Computed values

r2SCAN run on orthorhombic Al5 Hf1 Si1 Zr1 (Pmm2) finished: magnetic moment = 0.00 μB/atom
r2SCAN run on cubic Nb2 Ti1 (Fd-3m) finished: magnetic moment = 0.37 μB/atom